Calculated properties

1. rhombohedral Li$_2$NbBiO$_6$ (R3, no. 146), +3% biaxial strain in the (0001) plane: optB88-vdW (remark: doubtful) directionally averaged hole effective mass (harmonic mean) 3.096 m0
2. tetragonal lead fluoride (P4$_1$2$_1$2, no. 92): PBEsol (remark: doubtful) directionally averaged hole effective mass (harmonic mean) 2.929 m0
3. Mg2SiGeO6 (Cm): LDA (remark: doubtful) directionally averaged hole effective mass (harmonic mean) 6.364 m0
4. trigonal ordered MoSe$_{0.5}$Te$_{1.5}$ (P3m1, no. 156): PBE+D3(BJ) directionally averaged hole effective mass (harmonic mean) 1.675 m0